First-principles data

Task: estimate the G0W0 and the Bethe-Salpeter equation, for the lowest exciton, which may be dark or indirect result for Cs2AgSbCl6 double perovskite (Fm-3m) (on the r2SCAN+rVV10 structure) (remark: estimated for the indirect exciton, with the direct one at 3.51 eV).
Answer: calculated E_g (optical) 2.47 eV